crystal & system & method & remark & distance from the projectile to its nearest atom (at 20.1 fs) [Å] & distance from the projectile to its nearest atom (at 20.7 fs) [Å] & distance from the projectile to its nearest atom (at 37.9 fs) [Å] & distance from the projectile to its nearest atom (at 80 fs) [Å] & distance from the projectile to its nearest atom (at 183.1 fs) [Å] & distance from the projectile to its nearest atom (at 318.1 fs) [Å] \\
\hline
pristine Si(100) in the p(2×2) asymmetric-dimer structure & one impact of a neutral 25 eV N atom, incidence along the surface normal, impact parameter 1.79 Å with respect to first-layer Si and 0.84 Å with respect to Si at 1.4 Å depth, surface temperature 0 K, depth counted downward from the top host atom & r2SCAN molecular dynamics & one trajectory, not a mean & 1.18 & 1.19 & 1.40 & 1.67 & 1.74 & 1.73 \\